amorphous In-Ga-Zn oxide (In:Ga:Zn = 2:1:3), O atom (bonded to 2 In and 2 Zn; to 2 In and 1 Zn without the defect; 3.02 Å from the defect) at interstitial H (charge -1; as a hydroxyl; nearest metals Zn at 2.5 Å, Zn at 2.5 Å, In at 2.7 Å, Ga at 2.7 Å and Zn at 3.2 Å) by r²SCAN (remark: such values missed their lab check; a learned potential made the glass; it may ionize in a larger cell; metals trap two of the electrons, and in HSE06 such forms are almost never as stable as charge +1) => ¹⁷O C_Q 2.82 MHz, EFG asymmetry parameter η 0.46